Simulation summary

Compound, System, Functional, Remark, Lower limit of log10 of the uptake rate on Ru(0001) over that on HfO2 (150 °C), Lower limit of log10 of the uptake rate on Ru(0001) over that on HfO2 (250 °C), Lower limit of log10 of the uptake rate on Ru(0001) over that on HfO2 (350 °C), Upper limit of log10 of the uptake rate on Ru(0001) over that on HfO2 (150 °C), Upper limit of log10 of the uptake rate on Ru(0001) over that on HfO2 (250 °C), Upper limit of log10 of the uptake rate on Ru(0001) over that on HfO2 (350 °C)
clean Ru(0001) compared with amorphous HfO2 with an OH density of 6.7 nm⁻², "initial uptake of tetrakis(dimethylamido)hafnium after the inhibitor bis(dimethylamino)dimethylsilane (100 Pa; a full layer wherever it stays), precursor at 10 Pa", transition-state theory on optB88-vdW//r²SCAN+rVV10 (no better than guessing on published processes), "r2SCAN+rVV10 missed its lab check on sticking probabilities; first steps on ideal surfaces, not a film's selectivity; one patch of a glass that a learned potential made; the limits are for a further step that takes 1 s or no time; this approach missed its lab check on selectivity; uptake on HfO2 is rough; uptake on Ru(0001) may be too high", -8.7, -6.9, -5.7, -1.7, -1.2, -0.8